With rev-vdW-DF2, we obtain for CHCHCHCHCHCH on the (110) surface of molybdenum a Bader net charge Q_ads of -2.06 e, a Δφ on adsorption at 1.12 nm² per adsorbate of -0.63 eV and a highest harmonic wavenumber of the adsorbate of 3029 cm⁻¹. Calculations on CHCHC on the (0001) surface of ruthenium with rev-vdW-DF2 yield a Bader net charge Q_ads of -0.80 e, a Δφ on adsorption at 1.02 nm² per adsorbate of -0.34 eV and a highest harmonic wavenumber of the adsorbate of 3014 cm⁻¹.